NaNi2O4 (space group R-3m) was studied in HSE06, where its bandgap calculated with the HSE06 hybrid functional equals 1.48 eV.
Within HSE06, α-manganese sulfate is found to have a bandgap calculated with the HSE06 hybrid functional of 5.97 eV.
Within HSE06, Ba4Fe4O11 (space group C2/m) is found to have a bandgap calculated with the HSE06 hybrid functional of 2.14 eV.
Within HSE06, spinel manganese dioxide is found to have a bandgap calculated with the HSE06 hybrid functional of 3.12 eV. When MnO2 (pyrolusite, P42/mnm) is measured, the band gap is 0.25 eV.
AlCrO3 (space group R3c) was studied in HSE06, where its bandgap calculated with the HSE06 hybrid functional equals 4.76 eV.
Ba3Co2FeO8 (space group P2_1/m) was studied in HSE06, where its bandgap calculated with the HSE06 hybrid functional equals 2.17 eV.
Eu2IF3 (space group P-3m1) was studied in HSE06, where its bandgap calculated with the HSE06 hybrid functional equals 3.55 eV.
Within HSE06, Ba3MnO4 (space group Fm-3m) is found to have a bandgap calculated with the HSE06 hybrid functional of 1.17 eV.